DFT results

| Crystal | Symmetry | System | Functional | Remark | Cell volume per atom [Å³/atom] |
|---|---|---|---|---|---|
| CaLa2GeN | P4/mmm | - | TM | - | 24.0 |
| Ag2ZnGeS2Te2 | Fmm2 | - | DFT-HSE06 | - | 26.1 |
| MgAgAsO4 | Cmcm | - | N12 | - | 11.9 |
| Mg3ZnO4 | P-6m2 | - | DFT-r2SCAN | - | 11.0 |
| BaCaAu2Bi2 | C2/m | - | PET-OMat-S (machine-learned potential) | - | 30.2 |
| NiCu3 | Pm-3m | - | DFT-PBEsol | - | 11.0 |
| CH5NO2 | Pc | at 2 GPa | rVV10 | - | 7.9 |
| Li2LaAlO4 | I-42m | +1.6% biaxial strain in the (110) plane | DFT-PBEsol | - | 11.3 |
| VW2NbSi4 | Pmm2 | - | DFT-PBEsol | doubtful: it relaxed to a cell whose proportions differ from the given one's by over 8% | 14.4 |
| Cu3TaS2Te2 | Cmm2 | -3% uniaxial strain along [010] | DFT-PBEsol | - | 22.1 |
| B2AsSb | R3m | -3% uniaxial strain along [1-100] | DFT (LDA) | - | 15.0 |
| Cs3AuI2 | Immm | - | optPBE-vdW | - | 56.0 |